Calculated properties

formula & space group & system & functional & remark & E$_{f}$ [eV] \\
\hline
InGaPAs & Pm & neutral Ga vacancy (site 2 of 3), 24-atom cell, from the pure elements & GGA-PBEsol & doubtful & 2.9 \\
monoclinic WCl$_{4}$ & C2/m & neutral vacant chlorine site (VCl) (site 2 of 3), supercell of 40 atoms, under chlorine-rich conditions & rVV10 & - & 3.2 \\
hexagonal TiMoS$_{2}$Te$_{2}$ & P-6m2 & neutral vacant sulfur site (VS), 24-atom host supercell, chemical potentials taken from the elemental phases & LDA & doubtful: it includes the strain energy of another functional's geometry & 1.0 \\
Sn3Ge2 & I-4m2 & neutral Sn interstitial, 30-atom cell, Sn-rich & LDA & doubtful: it includes the strain energy of another functional's geometry & 2.1 \\